When CaMgTaN$_3$ (1 0 0) [P2$_1$/m, monoclinic] (slab thickness = 11.5 Å) is calculated with DFT-PBEsol, the calculated band-gap energy is 0.7 eV.
When the (100) surface of Sc4CNO2 [I4/mmm] (11.2 Å film) is calculated with DFT-r2SCAN, the average distance from each atom to its closest neighbor is 2.198 Å, the slab thickness d between the centres of the outermost atoms is 9.164 Å and the minimum nearest-neighbour distance is 2.145 Å.
We ran DFT-PBEsol on YSc$_2$Ag$_3$S$_6$ [P31m, trigonal] and found that its static relative permittivity is 20.
When a C$_{O}$ center (next to 4 Ca) in cubic pyrochlore calcium pyrotantalate (substituted fraction x = 1/28) is calculated with r2SCAN+rVV10 (remark: doubtful: it includes the strain energy of another functional's geometry), the ΔE$_{sub}$ is 9.3 eV.
We ran DFT-PBEsol on a v$_{Pd}^{×}$ center in ZrPd$_2$ [I4/mmm, tetragonal] (cell size N$_{atoms}$ = 27) and found that its DOS within ~0.4 eV of E$_F$ is 0.569 states/eV per atom.
When a thin (010)-oriented layer of RuSnSe (ca. 9 Å thick, in the ordered crystal's own setting) is calculated with DFT-PBEsol, the DOS within ~0.2 eV of E$_F$ is 0.637 states/eV per atom.
We ran HSE12s on Fe$_2$Co$_2$Ni (11$\bar{2}$0) [R3m, rhombohedral] (slab thickness = 4.9 Å) and found that its DOS within ~0.2 eV of E$_F$ is 0.245 states/eV per atom, its DOS spin polarization near E$_F$ is 34.32 % and its largest local spin magnetic moment μ$_{spin}$ is 3.509 μB.
When a neutral Fe vacancy in YFePdSi2 [I-4m2] (25-atom cell) is calculated with DFT-r2SCAN, the average outward movement of the atoms coordinating the defect site is 0.036 Å and the maximum atomic displacement in the host lattice is 0.043 Å.
We ran PET-OMat-S (machine-learned potential) on the (11-20) surface of Ba2AgCu [R3m] (6.9 Å film) and found that its surface energy γ is 0.4 J m-2.
When Ga substituting for Al in Co2AlGe [Fm-3m] (1 in 8) is calculated with DFT-r2SCAN, the DOS within ~0.4 eV of E$_F$ is 0.308 states/eV per atom, the DOS spin polarization near E$_F$ is 34.79 %, the total spin moment m$_s$ of the cell is 11.16 μB and the largest local spin magnetic moment μ$_{spin}$ is 0.816 μB.
We ran DFT (LDA) on a Se$_{Te}^{×}$ center in CuTe$_2$Se$_2$ [P$\bar{1}$, triclinic] (cell size N$_{atoms}$ = 30) and found that its DOS within ~0.4 eV of E$_F$ is 0.415 states/eV per atom.
When MgAg$_3$Ga$_3$ (0001) [R$\bar{3}$, rhombohedral] (slab thickness = 10.4 Å) is calculated with r2SCAN+D3(BJ) (remark: doubtful), the DOS within ~0.2 eV of E$_F$ is 0.311 states/eV per atom.
We ran DFT-PBEsol on a Sn$_{Pb}$ center (6-fold site) in shandite-type Pd$_3$Pb$_2$Se$_2$ (substituted fraction x = 1/8) and found that its ΔE$_{sub}$ is -0.1 eV.
We ran DFT-r2SCAN on the (100) surface of La3B2N4 [Immm] (3.6 Å film) and found that its DOS within ~0.2 eV of E$_F$ is 0.426 states/eV per atom.
When a Cd$_{Ag}$ center in Au$_2$Ag [Fddd, orthorhombic] (substituted fraction x = 1/8) is calculated with PET-OMat-S (machine-learned potential), the ΔE$_{sub}$ is -0.3 eV.
When HfTa$_2$MoC$_3$ (11$\bar{2}$0) [R3m, rhombohedral] (slab thickness = 7.8 Å) is calculated with DFT-r2SCAN, the surface energy γ is 3.4 J m-2.
We ran HSE06+D3 on a two-dimensional (2D) nanosheet of SiSTe [P2$_1$/c, monoclinic] (1 layer thick) and found that its calculated smallest valence-to-conduction band gap at the same k-point is 3.039 eV.
We ran DFT-r2SCAN on an Al$_{Ge}$ center in Ba$_3$GeO$_5$ [P$\bar{4}$3m, cubic] (substituted fraction x = 1/4) and found that its length of lattice vector a is 5.551 Å, its ⟨d⟩ from the doped site to its 4 NNs is 1.784 Å and its volumetric strain based on volume per atom is -0.993 %.
We ran PET-OMat-S (machine-learned potential) on Au$_2$SnSb$_2$ [R$\bar{3}$m, rhombohedral] and found that its volume per atom is 25 A^3/atom.
We ran AM05 on niobium tetratelluride (1 0 0) [P4/mcc, tetragonal] (slab thickness = 13.0 Å) and found that its work function φ is 4.8 eV.
When a Si$_{P}$ center in ADP (H$_6$PNO$_4$) [I$\bar{4}$2d, tetragonal] (substituted fraction x = 1/4) is calculated with SevenNet-l3i5 (machine-learned potential) (remark: doubtful: it relaxed to a cell whose proportions differ from the given one's by over 8%), the ΔE$_{sub}$ is 0.4 eV.
We ran DFT-HSE06 on ordered LaCoGe$_{0.5}$Si$_{0.5}$ [P4mm, tetragonal] (remark: doubtful: it relaxed to a cell whose proportions differ from the given one's by over 8%) and found that its calculated band-gap energy is 0.0 eV.
We ran DFT-PBEsol on K3LaF6 [C2/m] and found that its B$_0$ is 28 GPa.
We ran PET-OMat-S (machine-learned potential) on chromium monogermanide [P6/mmm, hexagonal] and found that its ΔH$_f$ is 0.0 eV per atom.